When a free-standing (001) slab of polar orthorhombic (Pca21) Hf0.5Zr0.5O2 with 6 cation layers (polar c axis, alternate Hf and Zr layers, 1 × 2 in-plane cell, OH⁻/H⁺ passivation (2 of each, OH⁻ on the positive face, H⁺ on the negative face), 1 Ba-for-Hf substitution and 1 O vacancy per 53 Å² cell, dopants in the outermost cation plane at the negative face) is calculated with r2SCAN+rVV10 (remark: this method missed its lab check; includes a rearrangement of a face with the dopants in the middle), the E_seg for Ba from the film centre, negative if favourable is -2.644 eV per Ba.
We ran LDA on r2SCAN+rVV10 geometries on a free-standing rock-salt (Fm-3m) MgO(100) slab with 7 cation layers (3x3 cell, bare film, Ba-doped at 1 Mg sites, cell area 79 Å², dopants at the surface cation sites) (remark: the same calculation in r2SCAN+rVV10 missed its lab check) and found that its E_seg for Ba from the film centre, negative if favourable is -5.087 eV per Ba.
We ran LDA on r2SCAN+rVV10 geometries on an unsupported 6-cation-layer HfO2 (001) slab cleaved from the monoclinic P21/c phase (2x1 cell, bare film, Ba-doped at 1 Hf sites with 1 O vacancy, cell area 53 Å², dopants in the 2nd cation layer) (remark: the same calculation in r2SCAN+rVV10 missed its lab check) and found that its E_seg for Ba from the film centre, negative if favourable is -1.432 eV per Ba.
We ran r2SCAN+rVV10 on a free-standing (100) slab of polar orthorhombic (Pca21) ZrO2 with 6 cation layers (polar c axis, 1×2 surface cell (51 Å²), unpassivated, 1 Ba_Zr + 1 V_O per cell, Ba in the surface cation layer) (remark: this method missed its lab check; the doped film is only metastable) and found that its E_seg for Ba from the film centre, negative if favourable is -2.677 eV per Ba.